First-principles data

PBEsol predicts that Si: the Si(001) surface with 2 F and 2 O added, structure 11ba90 has an energy from the start of -0.12 eV.